First-principles data

amorphous InGaZnO4, O atom (bonded to 2 In, 1 Ga and 1 Zn; 3.35 Å from the defect) at an O vacancy (charge +2; the missing O was bonded to 1 In, 1 Ga and 1 Zn; nearest metals Ga at 2.3 Å, In at 2.5 Å, Zn at 2.7 Å, Ga at 2.7 Å and Ga at 3.2 Å) by LAK on r²SCAN geometries (remark: such values missed their lab check; a learned potential made the glass) → nuclear quadrupole coupling constant C_Q of ¹⁷O 2.14 MHz
wolfram (W) (space group Im3̄m), Te replacing W at the peak of the γ-surface path for a 1/2[111̄] displacement on (112) by RPBE on r²SCAN geometries (remark: not checked against measurements) → E_seg at the site nearest the fault plane, negative for binding -1.546 eV
8-formula-unit CaTiO₃ perovskite supercell with 2 La substituted for Ca and 2 Sc for Ti, space group P1, single quasi-random configuration, relaxed stress-free cell by r²SCAN+rVV10 (remark: not checked against measurements) → mean bond distance around La 2.526 Å, min. La bond length 2.288 Å, effective number of nearest neighbors around La 7.9, maximum deviation of lanthanum from its ideal crystallographic position 0.18 Å, mean bond distance around Ca 2.475 Å, min. Ca bond length 2.285 Å
hydroxylated m-ZrO₂(1̄11) at a bridging OH coverage of 4.5 nm⁻², F atom (bonded to Zr of the surface; accepting an H bond from O; one of 2 alike) of reacted ClF3 (split into ClF (on O) and 2 × F (on Zr)), at a coverage of 0.75/nm² by r²SCAN ΔSCF on r²SCAN+rVV10 geometries (remark: not checked against measurements; other products may be lower) → F 1s XPS chemical shift from gas-phase ClF₃ (reference averaged over its chemically distinct F atoms bonded to Cl) -4.57 eV, initial-state part of the F 1s shift (relative to F bonded to Cl in gaseous ClF3, the mean over its unlike such atoms) -3.21 eV, final-state (screening) part of the F 1s shift (relative to F bonded to Cl in gaseous ClF3, the mean over its unlike such atoms) -1.36 eV
an extra Mo atom in amorphous Ta2N, relaxed from the largest voids, mean over sites by RPBE on r²SCAN geometries (remark: the same calculation in r2SCAN missed its lab check; a learned potential made the glass; other atoms move most in some hops; some hops don't start from their lowest state; single hops understate the barrier to diffusion) → single-hop diffusion barrier, easiest hop 1.39 eV, transition-state solution energy for the easiest hop, relative to bulk molybdenum 2.01 eV
alpha-quartz SiO2 (space group P3221), Mg on Si's site next to N on O's site, charge +2, spin 1/2, about C1 symmetry, nucleus: O with 1 N at 1.47 Å, 1 Si at 1.70 Å and 1 Mg at 2.00 Å, 1.47 Å from the atom with the most spin by HSE06 hybrid DFT → l = 1 component of the spin population in the atom's PAW sphere 0.033 electrons
anion dissociation (GeH₂(GeH₃)⁻ → GeH(GeH₃) + H⁻, gas phase) by ωB97M-V//ωB97X-D3(BJ) (remark: not checked against measurements) → D(0 K) 3.76 eV
amorphous Al₂O₃ film surface with an areal OH density of 7.2/nm², reaction Mo(MeCp)(CO)2(NO) → Mo(MeCp)(CO)(NO)* + CO (Mo(MeCp)(CO)2(NO) = dicarbonyl(methylcyclopentadienyl)(nitrosyl)molybdenum) at a full inhibitor layer of acetylacetone (enol) (bound by Hacac + OH* → C5H7O2* + H2O; 3.6 per nm²), 1.11 nm² periodic slab, gas held at 10 Pa by transition-state theory on rev-vdW-DF2//r²SCAN+rVV10 (remark: not checked against measurements; a surface atom is drawn up, over an unknown barrier; an unconfirmed saddle; one patch of a glass that a learned potential made; the slab has a lower form; with estimated vibrations) → log10 of the net rate per site in s⁻¹ at 150 °C, for this reaction in the absence of competing ones -27.2, log10 of the net rate per site in s⁻¹ at 250 °C, for this reaction in the absence of competing ones -22.5, log10 of the net rate per site in s⁻¹ at 350 °C, for this reaction in the absence of competing ones -19.3
H interstitial near where Al₂O₃ meets the (0001) face of Al₀.₂₅Ga₀.₇₅N, 1.4 Å into the amorphous Al2O3 from interface 1, the Ga face, (0001), of Al0.25Ga0.75N against Al2O3, bonded to 1 H at charge +1, bonded to 1 Al + 1 Ga at charge -1 by TASK (remark: one site in one model; the defect moves or rebonds away from this site; its depth differs with its charge; the same calculation in HSE06 missed its lab check) → defect transition level (+1/-1) above EV of Al₀.₂₅Ga₀.₇₅N 2.53 eV
elementary step CH₂CO* + * → CH₂C* + O* on Ru(101̄1) by r²SCAN+rVV10//rev-vdW-DF2 (remark: not checked against measurements) → surface reaction energy ΔE, each adsorbate in its own cell -0.91 eV
aqueous-phase reaction of F⁻ with SiH₂(OH)-SiF₃ (Si cluster model) that breaks the Si-Si bond, associative attack at 1 molar etchant, with 3 more water molecules included explicitly by DLPNO-CCSD(T)/CBS//B3LYP-D4 plus ωB97M-V/SMD solvation (remark: this method missed its lab check; no saddle was found, so a constrained structure stands in for it; in ωB97M-V/SMD it lies below a neighboring minimum, so is no barrier from that side) → Gibbs energy ΔG of transition state 3 (silicon–oxygen bond formation) at 25 °C with respect to the reactants at infinite separation 7.3 kJ/mol
ZrI → Zr + I (gas phase) by CCSD(T)//ωB97X-D3(BJ) (remark: not checked against measurements; includes a large, rough spin-orbit shift; a ground state's spin is unsure; an atom's spin-orbit lowering may be too small) → bond dissociation energy (BDE) at 0 K 3.03 eV
gas-phase reaction [AgBr]2 → 2 AgBr by a collision-limit estimate on r²SCAN-D4//PBE0-D3(BJ) (remark: not checked against measurements) → upper-bound log10 k(p→∞) at 200 °C, with k in s⁻¹ -4.2, upper-bound log10 k(p→∞) at 300 °C, with k in s⁻¹ -0.5, upper-bound log10 k(p→∞) at 400 °C, with k in s⁻¹ 2.1
titanium trialuminide (TiAl₃) (space group I4/mmm), Hᵢ, another low-lying interstitial site, hydrogen adjacent to 3 aluminum and 2 titanium atoms, 1.72 Å from the nearest aluminum position in the perfect crystal by PBEsol on rescaled r²SCAN geometries (remark: not checked against measurements) → E − E_ref (no ZPE, ref. = most stable site in r2SCAN, with H adjacent to 1 Ti + 4 Al) 0.19 eV
amorphous In-Ga-Zn-O (In:Ga:Zn = 1:1:4), O atom (neighbours Zn at 2.02 Å (which has 5 O), Zn at 2.04 Å (4 O), In at 2.11 Å (4 O), Zn at 2.19 Å (6 O); 2.56 Å from the defect) at interstitial H (charge -1; as H on metal; nearest metals Zn at 1.7 Å, In at 1.8 Å, Zn at 2.6 Å, Ga at 3.2 Å and Zn at 3.2 Å) by LAK on r²SCAN geometries (remark: such values missed their lab check; a learned potential made the glass; usually not the lowest form at this charge) → nuclear quadrupole coupling constant C_Q of ¹⁷O 3.29 MHz, asymmetry ηQ of the quadrupole coupling tensor 0.89
the reaction RhH(PF3)4(g) + 2 Al(CH3)2Cl(g) → RhAl(s) + Al(CH3)Cl2(g) + 4 PF3(g) + 2 CH3(g) + CH4(g) by CCSD(T) with measured sublimation enthalpies and rev-vdW-DF2's formation energy of the solid → reaction enthalpy ΔH at T = 298 K 2.72 eV